Simulation summary

Within r²SCAN, tantalum carbide in Fm3̄m (in shear on (001) along [110], other stresses relaxed) is found to have a d(Ta–C) of the most stretched bond at shear strain γ = 17.5% of 2.288 Å.